When TiSr4GeO8 (Cmmm) is calculated with MS0 (remark: doubtful: it includes the strain energy of another functional's geometry), the enthalpy of formation is -2.96 eV/atom.
When RbBe4As3 (P4/mmm) is calculated with PET-OMAD-S (machine-learned potential), the average volume per atom is 17.5 Å3/atom.
When Y4Au3Sb (I4/mmm) is calculated with HSE12s, the calculated band-gap energy is 0.00 eV.
We ran PBEsol+DMFT on MoCr2Se4Te2 (P3m1) (remark: not the ground state) and found that its largest long-lived d-shell local moment in the paramagnetic state is 0.532 μ_B, its maximum equal-time d-shell moment is 2.162 μ_B and its quasiparticle mass renormalization is 1.563.
We ran DFT-PBEsol on Ni3PtZr2Si4 (P-4m2) and found that its calculated band-gap energy is 0.00 eV.
We ran EAM (force field) on CoMo2 (I4/mcm) (under uniaxial strain of -2.25% in the [110] direction) and found that its average volume per atom is 14.2 Å3/atom.
When Chevrel-phase Mo6NpSe8 (+1% (0001) biaxial strain) is calculated with DFT-PBEsol, the out-of-plane strain normal to (0001) is -0.540 %.
We ran DFT-PBEsol on K2ScTlCl6 (R3) and found that its average volume per atom is 30.3 Å3/atom.